Computed values

Al substituting for Ru at the Σ5 (310)[001] symmetric tilt grain boundary in CsCl-type RuAl, substituting for Ru 0.6 Å from the boundary plane, one antisite atom per 0.84 nm²; r2SCAN meta-GGA (remark: not checked against measurements); segregation energy from a substitutional site in bulk RuAl (negative if bound): 0.19 eV